First-principles data

Calculations on an atomically thin sheet of 1T-SnSSe (2 layers) with PBE+D3(BJ) (remark: doubtful) yield an electron affinity of 5.54 eV.
With r2SCAN+D3(BJ), we obtain for a sheet of Hf2SSe3 in P-3m1 (2 layers) an electron affinity of 5.06 eV.
With DFT-PBE, we obtain for the (010) surface of Ge5STe4 in Cm (8.3 Å film) an electron affinity of 4.01 eV.
With DFT-PBEsol, we obtain for the (10-10) surface plane of lonsdaleite (C) (6.5 Å film, hydrogen-capped) an electron affinity of 0.90 eV.
With DFT-r2SCAN, we obtain for an atomically thin sheet of Sn3H an electron affinity of 4.44 eV.
With HSE03, we obtain for an atomically thin sheet of Ge5SiP6 an electron affinity of 3.66 eV.
Calculations on the (010) surface plane of Al2GaAs3 in Imm2 (12.2 Å film) with DFT-PBE yield an electron affinity of 4.08 eV.
Calculations on the (10-10) surface plane of w-AlN (13.5 Å film) with DFT-r2SCAN yield an electron affinity of 2.59 eV. In the lab, AlN (P63mc) shows an electron affinity of 1.9 eV.